Computed values

low-density amorphous InGaZnO₄ (4.75 g/cm³), O atom (bonded to 2 Ga and 1 Zn; 2.71 Å from the defect) at an O vacancy holding one H (charge -1; as H on metal; the missing O was bonded to 1 In, 1 Ga and 1 Zn; nearest metals Zn at 1.6 Å, Ga at 2.0 Å, In at 2.5 Å, Ga at 3.2 Å and Zn at 3.7 Å) / HSE06 on r²SCAN geometries (remark: such values missed their lab check; a learned potential made the glass; metals trap two of the electrons, and in HSE06 such forms are almost never as stable as charge +1) / ¹⁷O C_Q: 5.74 MHz